First-principles data

HSE predicts that Sr2H2Te (space group P-3m1) has a computed bandgap energy of 2.41 eV.
r2SCANh predicts that Bi3AlSi6O18 (space group P3) has a cell volume per atom of 13.6 Å³ per atom.